Simulation summary

BaMg₅Si₂ (No. 71) was studied in r²SCAN, where its bulk modulus equals 46 GPa. Within r²SCAN, Ba₂In₃Ni₂ (No. 12) is found to have a Ba 5d contribution to N(EF) in states per eV per Ba atom of 0.51, a Ni 3d contribution to N(EF) in states per eV per Ni atom of 0.65, an In 5s contribution to N(EF) in states per eV per In atom of 0.038 and an In 5p contribution to N(EF) in states per eV per In atom of 0.48. CeNaP₂S₆ (No. 2) was studied in r²SCAN, where its computed minimum direct energy gap equals 1.01 eV. Within r²SCAN, Ag₂Ca₃Si₄ (No. 12) is found to have a DOS at the Fermi level of 0.38 per eV per atom.